DFT results

Within HSE06, an O vacancy next to 2 N incorporated in place of 2 O near the interface of an amorphous SiO2 film on amorphous InGaZnO4 in model 2 (1.3 Å into the a-InGaZnO4 from interface 2) (remark: one site in one model; the defect moves or rebonds away from this site) is found to have a largest Hirshfeld spin of one atom, on N (charge state +3) of 0.54 μB.